First-principles data

formula, functional, remark, result
Al(CH3)2 adsorbate on Al-terminated γ-TiAl (110), rev-vdW-DF2, "some starts fell apart, so it may be short-lived", "d_min(Al–Ti), adsorbate Al to surface Ti 2.89 Å; nearest-neighbour distance from adsorbate Al to surface Al 2.98 Å; intra-adsorbate Al–C bond length 2.00 Å; intra-adsorbate C–H bond length 1.10 Å"
AlBrCl2(ads) on Al3Ti(110) with Al termination, rev-vdW-DF2, -, "d_min(Al–Ti), adsorbate Al to surface Ti 2.73 Å; nearest-neighbour distance from adsorbate Al to surface Al 2.92 Å; d_min(Cl–Al), adsorbate Cl to surface Al 2.37 Å; intra-adsorbate Al–Br bond length 2.34 Å; intra-adsorbate Al–Cl bond length 2.37 Å"